[r2SCAN+rVV10] BuOH adsorbed on α-cristobalite SiO2(101) with 2.4 OSiMe3 and 2.4 OH per nm², 0.61 intact molecules per nm² (remark: not checked against measurements; one of several forms of this termination): adsorbate binding energy E_b (more negative = stronger binding) = -0.90 eV